Calculated properties

crystal, system, method, remark, A_iso(⁴³Ca) [MHz], anisotropic ⁴³Ca hyperfine constant b (A∥ = a + 2b) [MHz]
hexagonal GaN, "defect pair of a substitutional Ca impurity at the Ga site and a substitutional Ca impurity at the Ga site, charge -1, spin 1/2, about Cs symmetry, nucleus: Ca with 5 N at 2.20 to 2.93 Å, part of the defect, 2.29 Å from the atom with the most spin", r²SCAN on HSE06 geometries, the isotropic part lacks core polarization, 2.03, -1.92